ωB97M-V//ωB97X-D3(BJ) predicts that the gas-phase addition reaction of MoO2Br2 with CH4 giving Mo(CH3O)(OH)Br2 has a Eckart tunneling factor at the highest transition state (100 °C, singlet path) of 1.4, a Eckart tunneling factor at the highest transition state (200 °C, singlet path) of 1.2, a Eckart tunneling factor at the highest transition state (300 °C, singlet path) of 1.2 and a Eckart tunneling factor at the highest transition state (400 °C, singlet path) of 1.1.
ωB97M-V//ωB97X-D3(BJ) predicts that the gas-phase oxidative addition Ir(acac)(cod) + H2O → IrH(acac)(cod)(OH) (acac: acetylacetonate, cod: 1,5-cyclooctadiene) has a Eckart tunneling factor at the highest transition state (100 °C) of 3.3, a Eckart tunneling factor at the highest transition state (200 °C) of 2, a Eckart tunneling factor at the highest transition state (300 °C) of 1.6 and a Eckart tunneling factor at the highest transition state (400 °C) of 1.4.
ωB97M-V//ωB97X-D3(BJ) (ωB97X-V for some structures) predicts that the gas-phase addition reaction of WOCl4 with CH3OH giving W(CH3O)(OH)Cl4 has a Eckart tunneling factor at the highest transition state (100 °C) of 4.6, a Eckart tunneling factor at the highest transition state (200 °C) of 2.4, a Eckart tunneling factor at the highest transition state (300 °C) of 1.8 and a Eckart tunneling factor at the highest transition state (400 °C) of 1.5.
ωB97M-V//ωB97X-D3(BJ) predicts that the homogeneous gas-phase ligand metathesis TiBr4 + SiH3N(CH3)2 → Ti(N(CH3)2)Br3 + SiH3Br has a Eckart tunneling factor at the highest transition state (100 °C) of 1, a Eckart tunneling factor at the highest transition state (200 °C) of 1, a Eckart tunneling factor at the highest transition state (300 °C) of 1 and a Eckart tunneling factor at the highest transition state (400 °C) of 1.
ωB97M-V//ωB97X-D3(BJ) predicts that the gas-phase silylation Pt(CH3)3Cp + Si2H6 → Pt(SiH3)(CH3)2Cp + SiH3CH3 has a Eckart tunneling factor at the highest transition state (100 °C) of 1, a Eckart tunneling factor at the highest transition state (200 °C) of 1, a Eckart tunneling factor at the highest transition state (300 °C) of 1 and a Eckart tunneling factor at the highest transition state (400 °C) of 1.
ωB97M-V//ωB97X-D3(BJ) gives the vapor-phase oxidative addition (OA) step CuCl + HCl → CuHCl2 a Eckart tunneling factor at the highest transition state (100 °C, triplet path) of 1.4, a Eckart tunneling factor at the highest transition state (200 °C, triplet path) of 1.2, a Eckart tunneling factor at the highest transition state (300 °C, triplet path) of 1.1 and a Eckart tunneling factor at the highest transition state (400 °C, triplet path) of 1.1.
ωB97M-V//ωB97X-D3(BJ) gives the gas-phase oxidative addition IrCl(CO)3 + H2O → IrH(OH)Cl(CO)3 a Eckart tunneling factor at the highest transition state (100 °C) of 5.1, a Eckart tunneling factor at the highest transition state (200 °C) of 2.4, a Eckart tunneling factor at the highest transition state (300 °C) of 1.8 and a Eckart tunneling factor at the highest transition state (400 °C) of 1.5.
ωB97M-V//ωB97X-D3(BJ) gives the gas-phase silylation Pt(CH3)2(cod) + Si2H6 → Pt(SiH3)(CH3)(cod) + SiH3CH3 (cod: 1,5-cyclooctadiene) a Eckart tunneling factor at the highest transition state (100 °C) of 1, a Eckart tunneling factor at the highest transition state (200 °C) of 1, a Eckart tunneling factor at the highest transition state (300 °C) of 1 and a Eckart tunneling factor at the highest transition state (400 °C) of 1.
ωB97M-V//ωB97X-D3(BJ) gives the gas-phase ligand exchange In(CH3)3 + SiH2I2 → In(CH3)2I + SiH2ICH3 a Eckart tunneling factor at the highest transition state (100 °C) of 1, a Eckart tunneling factor at the highest transition state (200 °C) of 1, a Eckart tunneling factor at the highest transition state (300 °C) of 1 and a Eckart tunneling factor at the highest transition state (400 °C) of 1.
ωB97M-V//ωB97X-D3(BJ) gives the gas-phase protolysis CoCp(CO)2 + HI → CoI(CO)2 + CpH a Eckart tunneling factor at the highest transition state (100 °C, triplet path) of 1, a Eckart tunneling factor at the highest transition state (200 °C, triplet path) of 1, a Eckart tunneling factor at the highest transition state (300 °C, triplet path) of 1 and a Eckart tunneling factor at the highest transition state (400 °C, triplet path) of 1.
ωB97M-V//ωB97X-D3(BJ) gives the gas-phase protolysis Al(CH3CH(CH3)O)(CH3)2 + HCOOH → Al(CH3CH(CH3)O)(HCOO)(CH3) + CH4 a Eckart tunneling factor at the highest transition state (100 °C) of 1, a Eckart tunneling factor at the highest transition state (200 °C) of 1, a Eckart tunneling factor at the highest transition state (300 °C) of 1 and a Eckart tunneling factor at the highest transition state (400 °C) of 1.
ωB97M-V//ωB97X-D3(BJ) gives the InCl2 + HCl abstraction channel of the gas-phase H + InCl3 reaction a Eckart tunneling factor at the highest transition state (100 °C) of 1.3, a Eckart tunneling factor at the highest transition state (200 °C) of 1.2, a Eckart tunneling factor at the highest transition state (300 °C) of 1.1 and a Eckart tunneling factor at the highest transition state (400 °C) of 1.1.
ωB97M-V//ωB97X-D3(BJ) predicts that the gas-phase abstraction MoCl4 + H → MoCl3 + HCl has a Eckart tunneling factor at the highest transition state (100 °C) of 1, a Eckart tunneling factor at the highest transition state (200 °C) of 1, a Eckart tunneling factor at the highest transition state (300 °C) of 1 and a Eckart tunneling factor at the highest transition state (400 °C) of 1.
ωB97M-V//ωB97X-D3(BJ) predicts that the metathesis reaction SiH2I2 + AlH3 → SiH3I + AlH2I in the gas phase has a Eckart tunneling factor at the highest transition state (100 °C) of 1, a Eckart tunneling factor at the highest transition state (200 °C) of 1, a Eckart tunneling factor at the highest transition state (300 °C) of 1 and a Eckart tunneling factor at the highest transition state (400 °C) of 1.
ωB97M-V//ωB97X-D3(BJ) gives the gas-phase addition reaction of MoO2Br2 with Si2H6 giving MoO(SiH3O)(SiH3)Br2 a Eckart tunneling factor at the highest transition state (100 °C) of 1.1, a Eckart tunneling factor at the highest transition state (200 °C) of 1.1, a Eckart tunneling factor at the highest transition state (300 °C) of 1 and a Eckart tunneling factor at the highest transition state (400 °C) of 1.
ωB97M-V//ωB97X-D3(BJ) predicts that the gas-phase reaction NbF5 + N2H4 → Nb(NH2NH)F4 + HF has a Eckart tunneling factor at the highest transition state (100 °C) of 1, a Eckart tunneling factor at the highest transition state (200 °C) of 1, a Eckart tunneling factor at the highest transition state (300 °C) of 1 and a Eckart tunneling factor at the highest transition state (400 °C) of 1.
ωB97M-V//ωB97X-D3(BJ) gives the gas-phase reaction Si(CH3)3(OCH3) + Si(OH)2(OSiH3)2 → Si(CH3)3(OSi(OH)(OSiH3)2) + CH3OH (second reactant: a molecular model of a geminal silanol; surface modeled: silica) a Eckart tunneling factor at the highest transition state (100 °C) of 1, a Eckart tunneling factor at the highest transition state (200 °C) of 1, a Eckart tunneling factor at the highest transition state (300 °C) of 1 and a Eckart tunneling factor at the highest transition state (400 °C) of 1.
ωB97M-V//ωB97X-D3(BJ) predicts that GaF3 + SiH3 → GaF2 + SiH3F (abstraction, gas phase) has a Eckart tunneling factor at the highest transition state (100 °C) of 1, a Eckart tunneling factor at the highest transition state (200 °C) of 1, a Eckart tunneling factor at the highest transition state (300 °C) of 1 and a Eckart tunneling factor at the highest transition state (400 °C) of 1.
ωB97M-V//ωB97X-D3(BJ) gives the gas-phase addition reaction of OsO4 with H2 giving OsO2(OH)2 a Eckart tunneling factor at the highest transition state (100 °C) of 2.9, a Eckart tunneling factor at the highest transition state (200 °C) of 1.8, a Eckart tunneling factor at the highest transition state (300 °C) of 1.5 and a Eckart tunneling factor at the highest transition state (400 °C) of 1.3.
ωB97M-V//ωB97X-D3(BJ) gives the gas-phase protolysis MoCl5 + CH3OH → Mo(CH3O)Cl4 + HCl a Eckart tunneling factor at the highest transition state (100 °C) of 0.90, a Eckart tunneling factor at the highest transition state (200 °C) of 0.89, a Eckart tunneling factor at the highest transition state (300 °C) of 0.90 and a Eckart tunneling factor at the highest transition state (400 °C) of 0.90.
ωB97M-V//ωB97X-D3(BJ) gives the homogeneous gas-phase ligand metathesis TiI4 + SiH3N(CH3)2 → Ti(N(CH3)2)I3 + SiH3I a Eckart tunneling factor at the highest transition state (100 °C) of 1, a Eckart tunneling factor at the highest transition state (200 °C) of 1, a Eckart tunneling factor at the highest transition state (300 °C) of 1 and a Eckart tunneling factor at the highest transition state (400 °C) of 1.
ωB97M-V//ωB97X-D3(BJ) predicts that the gas-phase oxidative addition Rh(acac) + SiH2Cl2 → Rh(SiH2Cl)(acac)Cl (acac: acetylacetonate) has a Eckart tunneling factor at the highest transition state (100 °C, singlet path) of 1, a Eckart tunneling factor at the highest transition state (200 °C, singlet path) of 1, a Eckart tunneling factor at the highest transition state (300 °C, singlet path) of 1 and a Eckart tunneling factor at the highest transition state (400 °C, singlet path) of 1.
ωB97M-V//ωB97X-D3(BJ) predicts that the bimolecular gas-phase O-transfer step from Co(CO)2(NO) + N2O to CoO(CO)2(NO) + N2 (remark: spin-contaminated) has a Eckart tunneling factor at the highest transition state (100 °C, triplet path) of 1, a Eckart tunneling factor at the highest transition state (200 °C, triplet path) of 1, a Eckart tunneling factor at the highest transition state (300 °C, triplet path) of 1 and a Eckart tunneling factor at the highest transition state (400 °C, triplet path) of 1.
ωB97M-V//ωB97X-D3(BJ) gives the gas-phase reaction Hf(CH3O)(MeCp)2(CH3) + HOSiH2OSiH2OH → Hf(OSiH2OSiH2OH)(CH3O)(MeCp)(CH3) + MeCpH (second reactant: a molecular model of a pair of neighbouring silanols; surface modeled: silica; MeCpH: 1-methylcyclopentadiene) a Eckart tunneling factor at the highest transition state (100 °C) of 2.7, a Eckart tunneling factor at the highest transition state (200 °C) of 1.8, a Eckart tunneling factor at the highest transition state (300 °C) of 1.5 and a Eckart tunneling factor at the highest transition state (400 °C) of 1.4.